When Sn2InAg (No. 123) (under +6.75% shear between [100] and [001]) is calculated with r2SCAN+SOC, the DOS near EF (about ±0.2 eV) is 0.379 states/eV per atom, the ⟨vF⟩ is 9.532 10⁵ m/s and the τ is 0.516 GPa. When rock-salt TaC (Fm-3m) (+1.6% biaxial strain in the (110) plane, other dimensions held) is calculated with HSE06, the DOS near EF (about ±0.2 eV) is 0.259 states/eV per atom, the ⟨vF⟩ is 11.62 10⁵ m/s, the energy relative to the unstrained structure is 14.32 meV/atom and the average of the two in-plane principal stresses (tension taken as positive) is 12.58 GPa. We ran PBEsol on Pt2Mn (No. 71) (remark: not the ground state) and found that its DOS near EF (about ±0.2 eV) is 1.142 states/eV per atom, its ⟨vF⟩ is 3.477 10⁵ m/s, its spin polarization P close to the Fermi level is 49.30 %, its arithmetic mean of the Voigt and Reuss shear moduli is 74.92 GPa, its polycrystalline Young's modulus (Hill) is 201.0 GPa and its max. atomic spin moment ms is 3.327 μB. We ran HSE06 on ZnAu2Hf (No. 123) and found that its DOS near EF (about ±0.2 eV) is 0.492 states/eV per atom and its ⟨vF⟩ is 6.877 10⁵ m/s. We ran r2SCAN on PbGe9 (I-4m2) and found that its DOS near EF (about ±0.2 eV) is 0.042 states/eV per atom. When A15 Zr3Sn (Pm-3n) is calculated with WC, the DOS near EF (about ±0.2 eV) is 1.419 states/eV per atom. When Au2YMg (No. 225) is calculated with LDA, the DOS near EF (about ±0.2 eV) is 0.522 states/eV per atom and the ⟨vF⟩ is 7.329 10⁵ m/s. We ran r2SCAN on In5N3P2 (No. 166) (remark: doubtful) and found that its DOS near EF (about ±0.2 eV) is 0.216 states/eV per atom. When Ga2ZnCu3 (No. 123) is calculated with HSE06, the DOS near EF (about ±0.2 eV) is 0.187 states/eV per atom. We ran HISS on C54 TiSi2 (No. 70) (-1% (010) biaxial strain) and found that its DOS near EF (about ±0.2 eV) is 0.262 states/eV per atom. We ran r2SCAN+SOC on MoRuNb (No. 156) and found that its DOS near EF (about ±0.2 eV) is 1.189 states/eV per atom and its ⟨vF⟩ is 3.849 10⁵ m/s. When Ga2Hf5C3 (No. 166) (P = 12 GPa) is calculated with TASK, the DOS near EF (about ±0.2 eV) is 0.197 states/eV per atom. We ran BLYP on LaBa (No. 187) (constrained to the BaSr lattice) and found that its DOS near EF (about ±0.2 eV) is 2.095 states/eV per atom, its ⟨vF⟩ is 1.813 10⁵ m/s, its orientationally averaged unscreened plasma frequency is 2.318 eV, its ħω_p,ab is 2.346 eV, its orientationally averaged ρλ figure of merit is 18.84 10⁻¹⁶ Ω m² and its ρ0λ within the basal plane is 19.91 10⁻¹⁶ Ω m². We ran PBEsol on Zn3Al (Pm-3m) and found that its DOS near EF (about ±0.2 eV) is 0.296 states/eV per atom, its ⟨vF⟩ is 13.61 10⁵ m/s, its orientationally averaged unscreened plasma frequency is 11.68 eV and its orientationally averaged ρλ figure of merit is 5.794 10⁻¹⁶ Ω m². We ran TM on CaLaNiCu (Amm2) and found that its DOS near EF (about ±0.2 eV) is 0.778 states/eV per atom and its ⟨vF⟩ is 3.322 10⁵ m/s. When 1T-MnSe2 (+0.75% (0001) biaxial strain) is calculated with LDA, the DOS near EF (about ±0.2 eV) is 0.673 states/eV per atom, the ⟨vF⟩ is 2.385 10⁵ m/s, the spin polarization P close to the Fermi level is -41.17 % and the max. atomic spin moment ms is 2.815 μB. As measured, unstrained MnSe2 (pyrite, Pa-3) has an ordered moment of 5 μB (for Mn). When BaYCa2Pt (P4/mmm) is calculated with PBEsol+SOC (remark: doubtful), the DOS near EF (about ±0.2 eV) is 0.900 states/eV per atom. When InAu3Sc4 (No. 166) is calculated with HSE06, the DOS near EF (about ±0.2 eV) is 0.497 states/eV per atom. We ran rev-vdW-DF2 on Ni4Mg2AsP3 (No. 38) (under +5.4% shear between [100] and [001]) and found that its DOS near EF (about ±0.2 eV) is 0.436 states/eV per atom. When ScAu2AgGa2 (P-3m1) is calculated with PBEsol, the DOS near EF (about ±0.2 eV) is 0.474 states/eV per atom, the arithmetic mean of the Voigt and Reuss shear moduli is 34.38 GPa, the polycrystalline Young's modulus (Hill) is 93.77 GPa, the elastic constant C11 is 200.5 GPa, the elastic constant C12 is 116.5 GPa and the elastic constant C13 is 78.45 GPa. We ran HSE12s on Mo2TiNb (No. 44) (constrained to the NbWMo2 lattice) and found that its DOS near EF (about ±0.2 eV) is 0.706 states/eV per atom and its ⟨vF⟩ is 4.665 10⁵ m/s. We ran r2SCAN on NiAs-type ScTe (+3% [11-20] uniaxial strain, lateral dimensions fixed) and found that its DOS near EF (about ±0.2 eV) is 0.813 states/eV per atom. When Sc2TiC2 (C2/c) (on the lattice of Sc2VC2) is calculated with r2SCAN, the DOS near EF (about ±0.2 eV) is 0.453 states/eV per atom. We ran r2SCAN+rVV10 on SrNiSn2Si (I4mm) and found that its DOS near EF (about ±0.2 eV) is 0.293 states/eV per atom.